First-principles data

Calculations on Cr3Ni5 (Cmmm) with DFT (r2SCAN) (remark: doubtful) yield a density of states within about 0.4 eV of the Fermi level of 1.052 states/eV per atom, a spin polarisation near the Fermi level of 20.10 % and a largest spin moment on one atom of 2.667 μB.
Calculations on LaYMn4Si4 (P4/mmm) with HSEsol yield a density of states within about 0.4 eV of the Fermi level of 0.284 states/eV per atom, a spin polarisation near the Fermi level of -32.86 % and a largest spin moment on one atom of 4.075 μB.
With vdW-DF2, we obtain for a substitutional Bi impurity at the Sn site in IrRuSnTi (I-4m2) (1/8 substitution) a density of states within about 0.4 eV of the Fermi level of 0.389 states/eV per atom.
Calculations on a neutral Sr self-interstitial in O5Sr2Ti2 (P4/mmm) (36 atoms/cell) with hybrid DFT (HSE06) yield a density of states within about 0.4 eV of the Fermi level of 0.261 states/eV per atom.
With mBEEF, we obtain for AsCaPt (I41md) a density of states within about 0.4 eV of the Fermi level of 0.391 states/eV per atom.
With SG4, we obtain for a substitutional P impurity at the Sb site in BiSbSc2 (P63/mmc) (12.5% P-doped) a density of states within about 0.4 eV of the Fermi level of 0.332 states/eV per atom.
With r2SCAN+rVV10, we obtain for a neutral Te-on-Se antisite (site 2 of 3) in TaWSe3Te (Imm2) (24-atom cell) a density of states within about 0.4 eV of the Fermi level of 0.447 states/eV per atom.
With hybrid DFT (HSE06), we obtain for neutral O in an interstitial position in beta-Bi2Rh (24 atoms/cell) a density of states within about 0.4 eV of the Fermi level of 0.301 states/eV per atom.